- BiMg2 (I4/mmm): SevenNet-l3i5 (machine-learned potential) (remark: without LO-TO splitting) highest zone-center phonon frequency 220 cm-1
- AlAs6Ga4In (Cm), (001) in-plane biaxial strain of +2.4%: GGA-PBEsol (remark: without LO-TO splitting) highest zone-center phonon frequency 339 cm-1